Calculated properties

r2SCAN+rVV10 predicts that a monolayer of In2S2Se adopting the α-In2Se3 structure, layer sequence Se–In–S–In–S from top to bottom (fixed-cell uniform reversal beginning at 4-fold metal down, 6-fold up, s measured as path length over all atoms, polar form with bottom 4-fold metal) (remark: not checked against measurements) has a z of the middle anion minus the mean metal z at s = 4.89 Å of -0.39 Å.